Simulation summary

Q: What does harmonic transition-state theory on rev-vdW-DF2 give for the reaction B2* → 2 B* on Si-terminated NbSi2(10-12) (remark: this method missed its lab check on barriers; the surface itself rearranges; a lower path, on which other bonds change too, may exist)?
A: The log10 of the forward rate constant in s⁻¹ at 200 °C is 3.8, the log10 of the forward rate constant in s⁻¹ at 300 °C is 5.4, the log10 of the forward rate constant in s⁻¹ at 400 °C is 6.6 and the 300 °C reverse rate constant per site at unit coverages, log10(k/s⁻¹) is -0.9.

Q: What does B2GP-PLYP-D3(BJ)//ωB97X-D3(BJ) give for the gas-phase ion-pair formation e⁻ + GaCpCl2 → GaCl2⁻ + Cp⁺ + e⁻ (remark: not checked against measurements)?
A: The thermochemical onset at 0 K is 7.90 eV.

Task: estimate the CCSD(T)//PBE0-D3(BJ) result for the gas-phase reaction SbH2(OSiMe3) → SbH2 + OSiMe3 (remark: not checked against measurements).
Answer: bond dissociation enthalpy at 298 K 339.2 kJ mol⁻¹

Q: What does r2SCAN + Boltzmann transport give for L12 Al3Li(111) roughened by 0.5 monolayer of its own atoms on random lattice sites (mean over 2 configurations, 111 Å² surface unit cell) (remark: this method missed its lab check on pure metals)?
A: The fraction of drift momentum lost in surface scattering, 1 - p (0 if specular) is 0.895 and the surface-scattering contribution to the resistivity–thickness product per surface, thick-film limit is 12.96 μΩ cm nm.

Q: What does CCSD(T)//ωB97X-D3(BJ) give for the H-loss channel forming C2HF3⁻ in DEA to gaseous CHF2CHF (parent molecule: 1,2,2-trifluoroethyl radical) (remark: not checked against measurements)?
A: The thermochemical onset at 0 K is 2.48 eV.

Task: estimate the RPBE//rev-vdW-DF2 result for the CH3O adsorbate layer on the Si termination of HfSi(210) (axis convention b < c < a) (1.07 nm² of surface per periodic cell) (remark: not checked against measurements; the surface itself rearranges).
Answer: average formation energy ΔE_form per adsorbed species at 9.4 adsorbates/nm², with gaseous CH4, H2O and H2 as references 1.05 eV

Q: What does B2GP-PLYP-D3(BJ)//ωB97X-D3(BJ) give for gaseous Si(OMe)3(O2CH) (name: (formato)trimethoxysilane) (remark: not checked against measurements)?
A: The IE_v is 10.69 eV and the adiabatic ionization energy (AIE) is 9.70 eV.

Q: What does r2SCAN meta-GGA give for a Ga atom (bonded to 4 O; 3.67 Å from the defect) at interstitial H (charge +1; as a hydroxyl; nearest metals Zn at 2.3 Å, Ga at 2.5 Å, In at 2.6 Å, Zn at 2.8 Å and In at 2.9 Å) in low-density a-InGaZnO4 (ρ = 5.53 g/cm³) (remark: not checked against measurements; a learned potential made the glass; without the cell's charged background, about 0.2 eV higher per unit of positive charge; with the core hole its sign may differ)?
A: The initial-state ΔBE(Ga 1s) vs. the Ga mean in the defect-free film is 0.08 eV and the change in the atom's initial-state Ga 1s binding energy on introducing the defect is 0.06 eV.

Task: estimate the scalar-relativistic MP2 result for an isolated system of one neutral calcium atom and one neutral antimony atom (energies in the center-of-mass system, collision at zero impact parameter, lowest state found) (remark: not checked against measurements).
Answer: distance of closest approach at 1000 eV 0.606 Å and distance of closest approach at 3000 eV 0.4129 Å

Task: estimate the r2SCAN+rVV10 result for a free-standing (111) slab of polar orthorhombic (Pca21) HfO2 with 8 cation layers (polar c axis, bare surfaces) (remark: the same calculation in HSE06 missed its lab check; the k-mesh can miss a band edge).
Answer: ionization energy from the bulk VBM at the positive polar surface 5.57 eV and bulk-based ionization potential (IP) of the negative polar face 9.25 eV

Task: estimate the r2SCAN meta-GGA result for InP (F-43m) with C replacing 1.56% of the P atoms (3.1×10²⁰ cm⁻³) (ordered doping with neutral centers, lattice parameters constrained to undoped r2SCAN+rVV10 values, excluding spin-orbit coupling) (remark: not checked against measurements).
Answer: depth of the Fermi level below the VBM (pristine host, same hole density, compensating jellium) 0.112 eV

Task: estimate the r2SCAN-D4//ωB97X-D3(BJ) result for the removal of one oxygen atom from an isolated LuOF molecule to leave LuF (remark: not checked against measurements).
Answer: dissociation energy at 0 K 5.66 eV